First-principles data

Calculations on monoclinic Ga₃Mn₆V in P2₁/m with r²SCAN yield a magnetization of 0.92 T and a spin polarization ratio at the Fermi level of -33 %. With r²SCAN+U, we obtain for cubic NiCeF₆ in Fm3̄m a magnetization of 0.16 T.